DFT results

| Compound | Space group | System | Functional | Remark | Mean electron effective mass [electron masses] | experiment |
|---|---|---|---|---|---|---|
| potassium auride oxide (K3AuO) | Pm-3m, cubic | - | LDA | - | 0.31 | - |
| CdZnSSe | R3m, rhombohedral | - | PBEsol | - | 0.10 | - |
| LiNCO | R3m, rhombohedral | - | TASK | - | 2.07 | - |
| Mg3PbSe4 | P-43m, cubic | - | PBEsol | doubtful | 5.19 | - |
| GaBNP | P3m1, trigonal | +3% biaxial strain in the (0001) plane | revPBE | - | 0.23 | - |
| GeSiC2 | P-4m2 | - | r2SCAN | - | 0.30 | - |
| rubidium silver bismuth chloride (Rb2AgBiCl6) | Fm-3m, cubic | on the lattice of Cs2AgBiCl6 | r2SCAN | - | 0.38 | - |
| B3 beryllium telluride | - | -2% uniaxial strain along [111] | RPBE+D3 | - | 0.29 | - |
| rock-salt calcium monosulfide | - | - | PBE | - | 0.41 | - |
| MgZn3Te4 | I-42m, tetragonal | - | PBEsol | - | 0.11 | - |
| AlBN2 | R3m, rhombohedral | +3% biaxial strain in the (0001) plane | LDA | - | 0.40 | - |
| LiAg3Cl4 | Pm-3m, cubic | - | PBE | - | 0.29 | - |
| cesium hexafluoroniobate(V) (CsNbF6) | R-3, rhombohedral | - | PBEsol | doubtful | 6.42 | - |
| 3C-SiC | F-43m | +2% uniaxial strain along [110], other dimensions held | rSCAN | doubtful: the result may have an error that comes from the set-up or the analysis | 0.30 | unstrained SiC (zincblende, F-43m): electron mass 0.31 m_e |
| zinc-blende aluminum monophosphide | F-43m, cubic | - | WC | - | 0.32 | - |
| YGaN2 | P-4m2, tetragonal | - | rSCAN | - | 0.23 | - |